macedonite (PbTiO₃) by PBEsol -> average electronic part of the relative permittivity 7.193, zero-frequency electronic refractive index (directional average) 2.682 [measured: electronic permittivity 6.25, refractive index 2.75 (tetragonal, at 589 nm)]
B-type Y₂O₃, (100) face, 18.2 Å film by HSE06 -> computed energy gap 4.8 eV [measured: bulk Y2O3 (Ia-3): band gap 5.6 eV (approximate)]
Al5P3As2 [Imm2], (100) surface, 7.9 Å film by r2SCAN -> ionisation energy 5.9 eV
PdNi₄ [C2/m] by PBEsol -> lattice parameter along the a axis 8.342 Å, b-axis lattice constant 2.552 Å, c 6.164 Å, D_calc 10.02 g/cm3, nearest-neighbor distance averaged over all atoms 2.441 Å, lattice parameter β (conventional cell) 120.5 deg
B1 NaBr, (001) face, 5.9 Å film by PBEsol -> surface energy γ 0.1 J/m^2 [measured: surface energy 0.178 J/m² ((001) face, extrapolated to 0 K, cleavage or contact angle)]
SiC₃ [R3m] by r2SCAN -> computed energy gap 1.7 eV
CaPd2As2 [I4/mmm], neutral Pd vacancy, 25-atom cell, from the pure elements by r2SCAN -> defect formation energy 0.6 eV
rock-salt ZnO, (001) face, 8.5 Å film by PBEsol -> ionisation energy 5.2 eV [measured: ZnO (P63mc): ionisation energy 7.82 eV (photoemission threshold)]
CoNiGeSi [Pmc2₁], (010) face, 11.6 Å film by PBEsol -> electronic density of states near the Fermi level (within about 0.2 eV) 0.357 states/eV per atom
ZnSnAsSb [R3m], (11-20) face, 6.4 Å film by PW91 (remark: doubtful: it includes the strain energy of another functional's geometry) -> surface energy γ 0.5 J/m^2
ZrTiSe₃Te [Pm], neutral vacancy on the Se sublattice (site 2 of 3), 24-atom cell, from the pure elements by r2SCAN+rVV10 (remark: doubtful: it includes the strain energy of another functional's geometry) -> defect formation energy 2.5 eV
HfPt3Se4Te4 [P3m1] by r2SCAN+D3(BJ) (remark: doubtful) -> c 5.838 Å